Calculated properties

Formula & System & Theory & Result \\
\hline
gaseous CuH2 & name: copper dihydride & ωB97M-V without VV10//ωB97X-D3(BJ) & permanent dipole moment 2.00 D \\
gaseous SnCl3(OEt) & - & PBE0-D3(BJ) & permanent dipole moment 2.06 D; HOMO level -8.65 eV; theoretical frontier orbital energy gap 5.97 eV; ZPE correction to the electronic energy 194.0 kJ mol⁻¹; S° at T = 298 K 442 J/(mol K); calculated harmonic wavenumber of the strongest IR absorption band 1097 cm⁻¹ \\
gaseous ZrCl3(OSiH3) & - & PBE0-D3(BJ) & permanent dipole moment 2.15 D; HOMO level -9.39 eV; theoretical frontier orbital energy gap 7.29 eV; ZPE correction to the electronic energy 86.2 kJ mol⁻¹; S° at T = 298 K 429 J/(mol K); calculated harmonic wavenumber of the strongest IR absorption band 946 cm⁻¹ \\
an isolated pair of neutral Se and Au atoms & lowest electronic state found, positive if the Au end is positive & scalar-relativistic r2SCAN & dipole moment at R = 0.8 Å -1.32 D; dipole moment at R = 0.9 Å -1.23 D; dipole moment at R = 1 Å -0.34 D; dipole moment at R = 1.1 Å -0.43 D; dipole moment at R = 1.2 Å 0.22 D; dipole moment at R = 1.3 Å 0.70 D \\
isolated neutral Na–Y diatomic system & lowest electronic state found, positive when Y carries the partial positive charge & scalar-relativistic r2SCAN & dipole moment at R = 1.1 Å 1.34 D; dipole moment at R = 1.2 Å 1.12 D; dipole moment at R = 1.3 Å 0.94 D; dipole moment at R = 1.4 Å 0.84 D; dipole moment at R = 1.5 Å 0.69 D; dipole moment at R = 1.6 Å 0.16 D \\
gaseous Ga(C7H13N)Cl2H (C7H13N has SMILES C1CN2CCC1CC2) & from the crystal with space group Pbcm, 4 formula units per primitive cell & rev-vdW-DF2 & permanent dipole moment 7.60 D; harmonic frequency of the softest vibrational mode 46 cm⁻¹; Ga-Cl bond length (avg.) 2.194 Å; Ga-N bond length (avg.) 2.085 Å \\
gaseous W(CF3)Cl5 & name: pentachloro(trifluoromethyl)tungsten & ωB97M-V without VV10//ωB97X-D3(BJ) & permanent dipole moment 1.49 D \\
an isolated pair of neutral Be and Si atoms & lowest electronic state found, positive if the Si end is positive & scalar-relativistic r2SCAN & dipole moment at R = 1.2 Å -0.53 D; dipole moment at R = 1.3 Å -1.07 D; dipole moment at R = 1.4 Å -1.46 D; dipole moment at R = 1.5 Å -1.70 D; dipole moment at R = 1.6 Å -1.85 D; dipole moment at R = 1.8 Å -1.99 D \\
isolated neutral Si–Fe diatomic system & lowest electronic state found, positive when Fe carries the partial positive charge & scalar-relativistic r2SCAN & dipole moment at R = 1.8 Å 1.45 D; dipole moment at R = 2 Å 1.76 D \\
gaseous SiCl2I2 & name: dichlorodiiodosilane & ωB97M-V without VV10//ωB97X-D3(BJ) & permanent dipole moment 0.48 D \\
gaseous [GaCl2(NMe2)]2 & - & PBE0-D3(BJ) & permanent dipole moment 0.40 D; HOMO level -8.39 eV; theoretical frontier orbital energy gap 7.51 eV; ZPE correction to the electronic energy 456.4 kJ mol⁻¹; S° at T = 298 K 563 J/(mol K); calculated harmonic wavenumber of the strongest IR absorption band 532 cm⁻¹ \\
gaseous ZrCl4(AsH3) & name: (arsine)tetrachlorozirconium & ωB97M-V without VV10//ωB97X-D3(BJ) & permanent dipole moment 4.08 D \\